Relaxed structures from a DFT study of these cases:
- tetrakis(dimethylamido)hafnium adsorbed on a full inhibitor layer of octylphosphonic acid (bound by OctPO3H2 → PC8H18O3* + ½ H2; 5.4 per nm²) on bare W(110)
- the reaction [C8H18O3P]H* + Hf(NMe2)4 → [C8H18O3P]Hf(NMe2)3* + HNMe2 (Hf(NMe2)4 = tetrakis(dimethylamido)hafnium) at a full inhibitor layer of octylphosphonic acid (bound by OctPO3H2 → PC8H18O3* + ½ H2; 5.4 per nm²) on bare W(110)
- the reaction Hf(NMe2)4 → C8H23HfN4* + H* (by C-H scission; Hf(NMe2)4 = tetrakis(dimethylamido)hafnium) at a full inhibitor layer of octylphosphonic acid (bound by OctPO3H2 → PC8H18O3* + ½ H2; 5.4 per nm²) on bare W(110)
- the reaction Hf(NMe2)4 → Hf(NMe2)3* + NMe2* (Hf(NMe2)4 = tetrakis(dimethylamido)hafnium) at a full inhibitor layer of octylphosphonic acid (bound by OctPO3H2 → PC8H18O3* + ½ H2; 5.4 per nm²) on bare W(110)
- tetrakis(dimethylamido)hafnium adsorbed on a full inhibitor layer of octylphosphonic acid (bound by OctPO3H2 → PC8H18O3* + ½ H2; 5.4 per nm²), less one molecule per cell, on bare W(110)
- the reaction [C8H17O3P]H* + Hf(NMe2)4 → [C8H17O3P]Hf(NMe2)3* + HNMe2 (Hf(NMe2)4 = tetrakis(dimethylamido)hafnium) at a full inhibitor layer of octylphosphonic acid (bound by OctPO3H2 → PC8H18O3* + ½ H2; 5.4 per nm²), less one molecule per cell, on bare W(110)
- the reaction Hf(NMe2)4 → C8H23HfN4* + H* (by C-H scission; Hf(NMe2)4 = tetrakis(dimethylamido)hafnium) at a full inhibitor layer of octylphosphonic acid (bound by OctPO3H2 → PC8H18O3* + ½ H2; 5.4 per nm²), less one molecule per cell, on bare W(110)
- the reaction Hf(NMe2)4 → Hf(NMe2)3* + NMe2* (Hf(NMe2)4 = tetrakis(dimethylamido)hafnium) at a full inhibitor layer of octylphosphonic acid (bound by OctPO3H2 → PC8H18O3* + ½ H2; 5.4 per nm²), less one molecule per cell, on bare W(110)

They can include metastable forms and reference structures, such as a clean host or a free molecule. Learned potentials proposed many of the starting structures, and made any amorphous part.

A slab (C72H168HfN4O24P8W84), relaxed in r2SCAN+rVV10 with the first 42 atoms held:
361
Lattice="12.9382 0 0 -5.9863 11.47 0 0 0 40" pbc="T T F"
W 3.862 0.273 6
W 11.586 0.819 6
W 6.373 1.365 6
W 1.159 1.912 6
W 8.883 2.458 6
W 3.669 3.004 6
W -1.545 3.55 6
W 6.179 4.096 6
W 0.965 4.643 6
W 8.69 5.189 6
W 3.476 5.735 6
W -1.738 6.281 6
W 5.986 6.827 6
W 0.772 7.374 6
W 8.497 7.92 6
W 3.283 8.466 6
W -1.931 9.012 6
W 5.793 9.558 6
W 0.579 10.104 6
W -4.635 10.651 6
W 3.09 11.197 6
W 0 0 8.235
W 7.724 0.546 8.235
W 2.51 1.092 8.235
W 10.235 1.639 8.235
W 5.021 2.185 8.235
W -0.193 2.731 8.235
W 7.531 3.277 8.235
W 2.317 3.823 8.235
W 10.042 4.37 8.235
W 4.828 4.916 8.235
W -0.386 5.462 8.235
W 7.338 6.008 8.235
W 2.124 6.554 8.235
W -3.09 7.101 8.235
W 4.635 7.647 8.235
W -0.579 8.193 8.235
W 7.145 8.739 8.235
W 1.931 9.285 8.235
W -3.283 9.832 8.235
W 4.441 10.378 8.235
W -0.772 10.924 8.235
W 3.855 0.265 10.484
W 11.596 0.83 10.467
W 6.365 1.357 10.478
W 1.158 1.912 10.491
W 8.88 2.456 10.465
W 3.663 2.996 10.456
W -1.545 3.553 10.454
W 6.179 4.088 10.457
W 0.966 4.645 10.46
W 8.686 5.19 10.465
W 3.47 5.745 10.472
W -1.743 6.291 10.468
W 5.981 6.817 10.459
W 0.784 7.375 10.475
W 8.491 7.925 10.465
W 3.285 8.465 10.47
W -1.936 9.012 10.481
W 5.8 9.562 10.465
W 0.573 10.095 10.466
W -4.617 10.672 10.468
W 3.094 11.191 10.455
W 7.704 0.53 12.636
W 10.22 1.662 12.614
W 2.337 3.872 12.648
W 10.058 4.357 12.637
W 4.834 4.88 12.595
W -0.384 5.47 12.6
W 7.152 8.745 12.552
W 1.942 9.274 12.642
W 4.443 10.388 12.64
W 12.92 0.009 12.692
W 2.48 1.113 12.709
W 5.04 2.159 12.694
W -0.187 2.74 12.698
W 7.553 3.286 12.662
W 7.325 6.019 12.689
W 2.137 6.583 12.706
W -3.108 7.069 12.672
W 4.673 7.635 12.665
W -0.568 8.198 12.67
W -3.314 9.836 12.735
W -0.799 10.863 12.69
O 12.757 0.014 14.805
O 7.536 0.608 14.808
O 5.289 1.993 14.76
O 0.049 2.832 14.818
O 7.745 3.281 14.77
O 2.354 3.932 14.792
O -2.97 6.848 14.787
O -0.737 7.982 14.829
O -3.528 9.649 14.839
O 4.387 10.58 14.836
O -0.668 10.944 14.839
O 2.235 1.417 14.874
O 9.851 1.741 14.924
O 10.136 4.198 14.904
O 4.828 4.862 14.881
O -0.633 5.519 14.858
O 7.081 6.008 14.867
O 4.919 7.424 14.875
O 2.242 9.369 14.908
H 9.146 1.042 15.003
H 3.11 9.907 15.005
H -1.057 4.648 15.054
H 3.864 4.697 15.103
O 2.195 6.847 15.149
P 6.065 0.767 15.255
P 1.515 2.735 15.279
P 9.143 3.151 15.333
P 5.659 6.154 15.337
P -1.554 6.778 15.297
H 5.721 8.567 15.415
P 5.728 10.729 15.581
H 2.109 0.445 15.932
P 2.118 8.135 15.906
O 6.229 9.284 15.931
H 0.047 8.389 15.96
H -1.283 10.198 15.953
P -3.347 9.872 16.309
O 0.782 8.398 16.669
O -1.836 9.807 16.725
O -3.904 11.26 16.743
C 5.995 0.911 17.044
H 11.751 1.109 17.028
H -3.972 7.694 16.965
H 4.265 8.36 17.007
H 3.629 2.328 17.078
C 1.529 2.785 17.079
C 8.897 2.965 17.101
C 5.545 6.209 17.127
C -1.597 6.665 17.087
C 11.431 0.072 17.168
H 8.636 1.907 17.217
H 10.348 0.094 17.337
H 4.937 0.781 17.297
H 6.232 1.959 17.259
H 7.982 3.515 17.316
H 3.261 4.018 17.309
H 4.468 6.223 17.318
H -2.581 6.253 17.326
C 3.227 8.521 17.274
H 7.739 8.87 17.334
H 1.112 1.844 17.447
H 0.867 3.594 17.396
H 0.472 6.087 17.416
H 5.926 7.195 17.418
H -1.596 7.699 17.431
C -4.13 8.685 17.396
H 3.093 9.603 17.399
C 2.948 3.007 17.598
H 5.924 4.143 17.642
H 7.893 0.07 17.655
H -0.697 4.812 17.708
H 0.565 10.413 17.738
C -0.518 5.883 17.828
H 10.936 2.911 17.866
C 0.843 11.454 17.916
C 6.183 5.143 18.009
H 7.273 5.241 17.97
C 9.96 3.334 18.125
H 10.084 4.42 18.15
H 7.234 10.895 18.162
C 6.159 10.89 18.349
H 5.856 9.84 18.419
H 2.889 6.748 18.486
C 2.851 7.839 18.59
H 1.811 8.078 18.83
C -3.648 8.789 18.845
H -2.561 8.684 18.903
H 3.401 0.72 19.136
C 3.124 2.86 19.104
H -3.866 9.794 19.227
H 4.163 3.112 19.335
C -0.576 6.255 19.305
C 6.619 0.348 19.377
H 4.585 5.269 19.423
C 5.681 5.326 19.439
H 8.857 6.743 19.374
H -0.339 7.324 19.407
H 6.855 1.412 19.512
H 9.461 1.747 19.48
C 9.504 2.843 19.494
H 4.789 8.022 19.516
H 5.552 0.247 19.611
H 12.239 1.137 19.644
H 1.795 1.216 19.621
H 8.471 3.172 19.645
H 2.508 3.603 19.626
C 11.873 0.103 19.68
C 2.856 1.484 19.704
H -1.613 6.151 19.654
H 7.544 7.865 19.697
C 3.748 8.276 19.74
H 5.92 6.342 19.77
C 8.636 7.753 19.751
H 3.718 9.369 19.823
H 10.791 0.167 19.857
H 1.379 5.61 19.942
H 6.134 3.323 20.123
H 0.142 4.373 20.062
C 0.33 5.444 20.216
H 2.509 11.118 20.167
H 1.201 9.949 20.297
C 1.437 11.018 20.387
C 6.204 4.355 20.487
H 11.372 2.967 20.574
H -5.34 10.682 20.611
C 10.334 3.305 20.678
H 10.372 4.402 20.691
H 7.267 4.548 20.67
C 6.537 10.832 20.838
H 6.102 9.828 20.91
H 3.346 6.562 20.979
C 3.339 7.656 21.068
C 3.288 1.462 21.168
H 4.3 1.883 21.237
C -3.859 7.874 21.203
H -2.763 7.832 21.259
H 2.3 7.933 21.285
H -1.953 10.919 21.327
H 4.371 4.266 21.6
H -4.141 8.866 21.574
H 2.645 2.142 21.745
C 0.12 5.789 21.684
H -3.654 11.073 21.685
C 7.149 0.032 21.802
C 3.299 0.094 21.829
H 7.36 1.107 21.845
C 5.429 4.488 21.791
H 0.346 6.852 21.844
H -0.946 5.673 21.926
H 8.881 5.827 21.866
H 7.398 6.758 21.946
H 9.719 1.705 21.971
C 9.763 2.802 21.996
H 5.257 7.752 22.04
H 0.092 11.398 22.01
H -0.027 1.037 22.133
H 8.723 3.137 22.085
H 5.46 5.536 22.117
C 8.48 6.817 22.123
C 12.386 0.072 22.177
C 4.223 8.067 22.237
H 4.253 9.161 22.304
H 11.329 0.313 22.353
H 0.718 3.885 22.489
H 2.007 5.074 22.451
H 5.938 2.56 22.616
C 0.936 4.949 22.657
H 3.027 10.954 22.728
C 5.928 3.611 22.928
H 1.778 9.726 22.859
C 1.951 10.809 22.899
H -1.348 2.953 23.13
C 10.538 3.251 23.224
H 6.967 3.869 23.161
H -4.959 10.493 23.198
C 3.611 0.17 23.321
H 10.538 4.348 23.271
H 6.4 9.764 23.381
C 6.921 10.729 23.352
H 4.489 0.81 23.471
H 3.699 6.401 23.495
H -1.255 9.791 23.521
C 8.721 7.103 23.599
C 3.762 7.493 23.57
H 2.783 0.679 23.831
H -3.139 7.207 23.786
H 2.74 7.836 23.777
H 8.276 8.075 23.848
H -2.981 9.612 23.801
H 4.062 3.4 23.958
C -2.132 10.279 23.959
C 0.642 5.304 24.109
C 5.074 3.761 24.178
H 7.699 0.957 24.281
H -0.433 5.193 24.287
H 7.105 5.855 24.267
H 0.865 6.365 24.268
C 1.586 11.339 24.279
H 4.972 4.828 24.408
H 8.679 5.101 24.378
H 10.015 1.596 24.481
C 9.973 2.689 24.521
C 8.15 6.047 24.535
H 5.692 7.56 24.51
H 0.52 11.158 24.453
H 8.908 2.942 24.591
H 0.329 0.924 24.665
C 4.666 7.877 24.733
C 6.761 11.427 24.695
H 4.699 8.969 24.807
H 11.689 0.192 24.855
H 1.248 3.395 24.943
H 2.488 4.645 25.037
H -1.974 10.357 25.038
C 1.414 4.464 25.115
H 5.717 1.964 25.204
H 3.472 10.871 25.238
C 5.628 3.035 25.393
C 2.401 10.726 25.406
H 2.225 9.65 25.483
H -1.177 2.929 25.724
H 6.624 3.408 25.652
H -4.59 10.383 25.744
C 10.702 3.194 25.757
H 10.639 4.285 25.825
H -1.255 7.191 25.776
H 6.758 9.638 25.915
C 7.282 10.596 25.858
C 8.231 6.458 25.997
H 1.111 4.686 26.14
H 4.266 6.198 26.052
C 4.224 7.289 26.066
H -0.493 8.744 26.146
H 7.598 7.329 26.185
H 4.985 3.163 26.267
H 9.252 6.735 26.276
H 3.194 7.573 26.297
H 5.567 0.013 26.419
H 2.158 11.175 26.371
C -0.648 7.729 26.521
H 3.131 0.824 26.552
H 0.333 7.227 26.552
H 10.279 2.779 26.675
H 7.905 5.659 26.667
H -5.794 11.107 26.813
H 4.856 7.634 26.887
C -0.49 11.394 27.512
C 3.208 0.648 27.637
H -2.091 5.791 27.674
N -1.278 7.747 27.82
H -4.34 8.818 27.817
H 0.217 10.608 27.815
H 5.86 0.869 27.945
N -1.835 11.074 27.948
H 2.215 0.384 28.006
H 3.498 1.606 28.096
C -1.469 6.408 28.339
H -0.511 5.88 28.47
C 8.222 8.714 28.843
H 7.822 7.693 28.939
H 7.378 9.413 28.947
Hf -1.84 9.329 28.989
H -1.968 6.435 29.315
N -3.666 8.985 29.804
H 0.207 7.519 30.5
N -0.536 9.482 30.542
H 4.981 0.041 30.822
H 1.409 8.742 30.935
C 0.351 8.456 31.043
H 0.692 11.108 31.129
C -4.124 8.867 31.168
C -0.341 10.743 31.228
H 8.432 7.856 31.383
H -4.942 9.57 31.385
H -3.307 9.073 31.86
H 0.178 8.257 32.111
H -0.553 10.655 32.304

A slab (C72H168HfN4O24P8W84), relaxed in r2SCAN+rVV10 with the first 42 atoms held:
361
Lattice="12.9382 0 0 -5.9863 11.47 0 0 0 40" pbc="T T F"
W 3.862 0.273 6
W 11.586 0.819 6
W 6.373 1.365 6
W 1.159 1.912 6
W 8.883 2.458 6
W 3.669 3.004 6
W -1.545 3.55 6
W 6.179 4.096 6
W 0.965 4.643 6
W 8.69 5.189 6
W 3.476 5.735 6
W -1.738 6.281 6
W 5.986 6.827 6
W 0.772 7.374 6
W 8.497 7.92 6
W 3.283 8.466 6
W -1.931 9.012 6
W 5.793 9.558 6
W 0.579 10.104 6
W -4.635 10.651 6
W 3.09 11.197 6
W 0 0 8.235
W 7.724 0.546 8.235
W 2.51 1.092 8.235
W 10.235 1.639 8.235
W 5.021 2.185 8.235
W -0.193 2.731 8.235
W 7.531 3.277 8.235
W 2.317 3.823 8.235
W 10.042 4.37 8.235
W 4.828 4.916 8.235
W -0.386 5.462 8.235
W 7.338 6.008 8.235
W 2.124 6.554 8.235
W -3.09 7.101 8.235
W 4.635 7.647 8.235
W -0.579 8.193 8.235
W 7.145 8.739 8.235
W 1.931 9.285 8.235
W -3.283 9.832 8.235
W 4.441 10.378 8.235
W -0.772 10.924 8.235
W 3.856 0.265 10.484
W 11.596 0.83 10.467
W 6.365 1.357 10.478
W 1.158 1.912 10.491
W 8.88 2.457 10.465
W 3.663 2.996 10.456
W -1.545 3.553 10.454
W 6.179 4.088 10.457
W 0.966 4.644 10.459
W 8.686 5.19 10.464
W 3.47 5.745 10.473
W -1.743 6.29 10.468
W 5.981 6.818 10.459
W 0.784 7.375 10.474
W 8.492 7.925 10.465
W 3.285 8.466 10.47
W -1.936 9.012 10.48
W 5.8 9.562 10.466
W 0.573 10.095 10.467
W -4.617 10.672 10.468
W 3.094 11.192 10.455
W 7.704 0.53 12.637
W 10.221 1.662 12.614
W 2.337 3.872 12.647
W 10.058 4.358 12.637
W 4.834 4.88 12.595
W -0.383 5.47 12.599
W 7.151 8.745 12.552
W 1.944 9.274 12.643
W 4.443 10.388 12.641
W 12.921 0.009 12.692
W 2.48 1.113 12.71
W 5.041 2.159 12.694
W -0.186 2.741 12.699
W 7.554 3.287 12.661
W 7.325 6.019 12.689
W 2.137 6.582 12.701
W -3.107 7.07 12.673
W 4.673 7.635 12.665
W -0.567 8.198 12.671
W -3.313 9.836 12.736
W -0.799 10.863 12.691
O 12.758 0.017 14.806
O 7.537 0.609 14.811
O 5.291 1.995 14.761
O 0.05 2.834 14.82
O 7.745 3.283 14.769
O 2.356 3.932 14.79
O -2.966 6.848 14.787
O -0.732 7.98 14.828
O -3.529 9.649 14.839
O 4.39 10.579 14.838
O -0.667 10.946 14.841
O 2.235 1.417 14.875
O 9.852 1.742 14.924
O 10.136 4.2 14.9
O 4.827 4.865 14.881
O -0.63 5.519 14.856
O 7.08 6.011 14.866
O 4.916 7.427 14.872
O 2.243 9.367 14.913
H 9.147 1.043 15.004
H 3.111 9.903 15.009
H -1.047 4.645 15.056
H 3.863 4.701 15.101
O 2.194 6.845 15.171
P 6.066 0.768 15.257
P 1.517 2.736 15.279
P 9.144 3.153 15.33
P 5.657 6.157 15.334
P -1.55 6.778 15.297
H 5.724 8.567 15.412
P 5.732 10.728 15.581
H 2.11 0.445 15.935
P 2.117 8.138 15.917
O 6.237 9.282 15.925
H 0.046 8.4 15.971
H -1.282 10.2 15.95
P -3.345 9.871 16.308
O 0.779 8.409 16.678
O -1.835 9.805 16.722
O -3.902 11.259 16.745
C 5.993 0.915 17.047
H 11.761 1.099 17.039
H -3.966 7.693 16.967
H 4.262 8.37 17.017
H 3.634 2.324 17.073
C 1.536 2.789 17.079
C 8.9 2.968 17.097
C 5.546 6.216 17.123
C -1.593 6.662 17.086
C 11.437 0.063 17.173
H 8.632 1.912 17.212
H 10.354 0.089 17.34
H 4.936 0.783 17.298
H 6.229 1.963 17.261
H 7.99 3.524 17.316
H 3.273 4.016 17.297
H 4.469 6.224 17.317
H -2.577 6.25 17.324
C 3.224 8.527 17.286
H 7.743 8.867 17.339
H 0.877 3.6 17.396
H 0.477 6.087 17.415
H 5.922 7.204 17.412
H -1.591 7.696 17.432
C -4.125 8.684 17.397
H 3.086 9.608 17.414
H 1.117 1.849 17.45
C 2.957 3.008 17.593
H 5.938 4.152 17.637
H 7.891 0.079 17.669
H -0.691 4.808 17.697
H 0.567 10.418 17.742
H 10.943 2.907 17.849
C -0.514 5.879 17.825
C 0.84 11.459 17.923
C 6.195 5.154 18.001
H 7.283 5.256 17.954
C 9.969 3.328 18.118
H 10.094 4.413 18.153
H 7.236 10.878 18.167
H 5.857 9.821 18.413
C 6.16 10.871 18.352
H 2.891 6.747 18.49
C 2.85 7.838 18.599
H 1.81 8.073 18.84
C -3.636 8.791 18.844
H -2.548 8.689 18.896
H 3.396 0.726 19.145
C 3.139 2.869 19.098
H -3.854 9.795 19.226
H 4.183 3.113 19.323
C -0.574 6.24 19.304
C 6.608 0.348 19.386
H 4.606 5.275 19.425
C 5.701 5.336 19.434
H 8.877 6.744 19.377
H -0.339 7.308 19.415
H 6.842 1.411 19.527
H 9.481 1.727 19.46
C 9.519 2.823 19.483
H 4.787 8.021 19.528
H 5.54 0.242 19.614
H 1.797 1.242 19.633
H 8.485 3.146 19.64
H 2.534 3.622 19.619
C 11.872 0.073 19.688
H 12.235 1.109 19.659
C 2.861 1.5 19.71
H -1.612 6.13 19.651
H 7.566 7.864 19.713
H 5.938 6.354 19.762
C 8.658 7.754 19.756
C 3.745 8.271 19.753
H 3.711 9.363 19.843
H 10.79 0.133 19.865
H 1.38 5.592 19.935
H 0.145 4.352 20.043
H 6.164 3.336 20.116
C 0.332 5.421 20.208
H 2.496 11.117 20.175
H 1.192 9.943 20.291
C 1.425 11.011 20.392
C 6.235 4.369 20.478
H 11.388 2.942 20.564
H -5.336 10.657 20.616
C 10.35 3.277 20.67
H 10.384 4.374 20.693
H 7.299 4.565 20.653
C 6.539 10.797 20.842
H 6.111 9.79 20.906
H 3.343 6.548 20.979
C 3.337 7.641 21.077
C 3.299 1.485 21.171
H 4.316 1.893 21.234
H -2.725 7.833 21.247
C -3.821 7.875 21.204
H 2.298 7.917 21.297
H -1.971 10.933 21.34
H 4.41 4.277 21.603
H -4.099 8.867 21.578
H 2.666 2.177 21.745
C 0.123 5.75 21.68
H -3.666 11.115 21.713
C 7.136 0.009 21.812
C 3.295 0.122 21.844
C 5.469 4.504 21.787
H 7.345 1.084 21.869
H 9.729 1.664 21.942
H -0.943 5.643 21.92
H 8.926 5.828 21.865
H 0.361 6.808 21.854
C 9.778 2.76 21.981
H 7.444 6.76 21.97
H 5.256 7.726 22.048
H 0.08 11.368 22.023
H -0.045 0.999 22.146
H 8.738 3.097 22.073
H 5.498 5.552 22.109
C 8.529 6.817 22.13
C 12.38 0.027 22.186
C 4.222 8.041 22.248
H 4.255 9.134 22.326
H 11.32 0.254 22.364
H 2.002 4.993 22.428
H 0.69 3.829 22.466
H 5.988 2.58 22.614
C 0.93 4.887 22.641
H 3.02 10.922 22.715
H 1.776 9.689 22.839
C 5.978 3.632 22.922
C 1.947 10.772 22.895
H -1.338 2.88 23.127
H 7.017 3.894 23.149
C 10.551 3.188 23.217
H -4.951 10.462 23.198
C 3.625 0.207 23.332
H 10.563 4.285 23.276
H 6.418 9.715 23.384
C 6.927 10.685 23.357
H 4.509 0.842 23.466
H 3.674 6.365 23.484
H -1.259 9.817 23.523
C 8.795 7.101 23.602
C 3.761 7.454 23.576
H 2.806 0.726 23.848
H -3.063 7.213 23.769
H 2.749 7.816 23.799
H 8.347 8.069 23.861
H -2.978 9.661 23.852
H 4.115 3.427 23.956
C -2.118 10.321 23.978
C 0.656 5.238 24.097
C 5.129 3.783 24.176
H 7.694 0.895 24.307
H -0.421 5.162 24.284
H 7.2 5.841 24.299
H 0.916 6.289 24.263
C 1.6 11.275 24.29
H 9.998 1.523 24.444
H 5.032 4.849 24.409
H 8.782 5.099 24.382
C 9.969 2.616 24.502
C 8.249 6.04 24.547
H 5.698 7.444 24.506
H 0.541 11.072 24.487
H 8.907 2.882 24.566
H 0.316 0.885 24.666
C 4.685 7.798 24.737
C 6.764 11.381 24.701
H 4.76 8.887 24.819
H 11.689 0.129 24.869
H 1.201 3.305 24.917
H 2.487 4.509 25.001
C 1.408 4.366 25.091
H -1.926 10.409 25.052
H 5.778 1.981 25.181
H 3.518 10.831 25.193
C 5.683 3.049 25.385
H 2.305 9.576 25.44
C 2.455 10.658 25.384
H -0.944 7.559 25.562
H -1.187 2.825 25.719
H 6.676 3.424 25.65
H -4.562 10.364 25.738
C 10.692 3.09 25.752
H 10.63 4.178 25.845
H 6.8 9.592 25.924
C 7.307 10.559 25.861
H 4.188 6.127 26.036
C 8.353 6.455 26.007
H 1.125 4.596 26.121
C 4.229 7.219 26.07
H -0.218 9.064 26.146
H 7.717 7.322 26.204
H 5.037 3.163 26.259
H 9.377 6.741 26.267
H 3.228 7.574 26.329
H 0.638 7.525 26.355
C -0.354 8.005 26.38
H 2.225 11.077 26.366
H 5.693 0.209 26.537
H 3.188 0.787 26.63
H 10.264 2.655 26.658
H 8.045 5.655 26.684
H -5.769 11.069 26.816
H 4.903 7.501 26.882
H -1.674 5.872 27.238
C 5.604 0.093 27.626
C 3.253 0.589 27.712
N -0.996 7.835 27.663
H -4.104 8.908 27.816
H 0.39 10.846 27.94
H 2.282 0.219 28.044
C -1.125 6.436 28.008
N -1.699 11.104 28.023
H 5.86 1.062 28.084
H -0.143 5.95 28.12
H 3.434 1.557 28.205
H 8.067 7.659 28.801
C -4.455 8.677 28.83
H -1.668 6.314 28.951
Hf -1.595 9.302 28.957
H 7.657 9.37 29.051
N -3.374 8.798 29.789
H 0.457 7.426 30.312
N -0.238 9.4 30.468
H 1.707 8.605 30.731
C 0.65 8.337 30.883
H -0.649 11.425 30.853
C -3.791 8.481 31.133
H 1.053 10.975 31.058
H 8.763 7.452 31.208
C 0.017 10.628 31.194
H -4.594 9.15 31.478
H -2.95 8.579 31.822
H 0.527 8.099 31.95
H -0.143 10.5 32.275
